Y3Sc2AlIn2N8 [P2/m] by DFT (LDA) (remark: doubtful: it includes the strain energy of another functional's geometry) => enthalpy of mixing ΔH_mix from the P2/m end members Y3Sc3In2N8 and Y3Al3In2N8 9.058 meV/atom